[DFT (r2SCAN)] ScAm2NbO7 in Imma: nearest neighbours (Nb–O) = 1.98 Å, nearest neighbours (Sc–O) = 2.11 Å, nearest neighbours (Am–O) = 2.24 Å
[r2SCAN+rVV10] Ag5GaBr8 in I-4m2: nearest neighbours (Ga–Br) = 2.35 Å, nearest neighbours (Ag–Br) = 2.58 Å
[r2SCAN+rVV10] Tl₈I₄Br₃F in C2/m: nearest neighbours (Tl–F) = 2.77 Å, nearest neighbours (Tl–Br) = 3.22 Å, nearest neighbours (Tl–I) = 3.38 Å
[DFT (r2SCAN)] Sc₂MgAu₆ in C2/m: nearest neighbours (Mg–Au) = 2.82 Å, nearest neighbours (Sc–Au) = 2.85 Å
[r2SCAN+rVV10] La₃AlSe₂ in Immm: nearest neighbours (La–Se) = 3.05 Å, nearest neighbours (La–Al) = 3.09 Å
[DFT (r2SCAN)] KNaRu₂O₈ in C2/m: nearest neighbours (Ru–O) = 1.72 Å, nearest neighbours (Na–O) = 2.41 Å, nearest neighbours (K–O) = 2.68 Å
[DFT (r2SCAN)] YPd₄In₂Al in R3̄m: nearest neighbours (Pd–Al) = 2.50 Å, nearest neighbours (Pd–In) = 2.72 Å, nearest neighbours (Y–Pd) = 2.99 Å
[DFT (r2SCAN)] Zr₆MnFe₅ in Immm: nearest neighbours (Zr–Fe) = 2.76 Å, nearest neighbours (Zr–Mn) = 2.84 Å
[r2SCAN+rVV10] NpSnBr₅ in P2₁/m: nearest neighbours (Np–Br) = 2.84 Å, nearest neighbours (Sn–Br) = 2.84 Å
[DFT (r2SCAN)] TaMnNi₆ in P4/mmm: nearest neighbours (Mn–Ni) = 2.53 Å, nearest neighbours (Ni–Ni) = 2.53 Å, nearest neighbours (Ta–Ni) = 2.55 Å
[DFT (r2SCAN)] K3GdTe2O9 in P63/mmc: nearest neighbours (Te–O) = 1.87 Å, nearest neighbours (Gd–O) = 2.27 Å, nearest neighbours (K–O) = 2.90 Å
[DFT (r2SCAN)] CoIr₂Te₆ in C2/m: nearest neighbours (Co–Te) = 2.57 Å, nearest neighbours (Ir–Te) = 2.62 Å
[DFT (r2SCAN)] CrMnNi₆ in P4/mmm: nearest neighbours (Cr–Ni) = 2.49 Å, nearest neighbours (Ni–Ni) = 2.49 Å, nearest neighbours (Mn–Ni) = 2.50 Å
[DFT (r2SCAN)] SrSnB₁₂ in Fm3̄m: nearest neighbours (B–B) = 1.70 Å, nearest neighbours (Sn–B) = 3.08 Å, nearest neighbours (Sr–B) = 3.08 Å
[r2SCAN+rVV10] Cs2BaThS4 in P2/m: nearest neighbours (Th–S) = 2.76 Å, nearest neighbours (Ba–S) = 3.11 Å, nearest neighbours (Cs–S) = 3.44 Å
[DFT (r2SCAN)] Co3FeSe4 in Cm: nearest neighbours (Co–Se) = 2.37 Å, nearest neighbours (Fe–Se) = 2.40 Å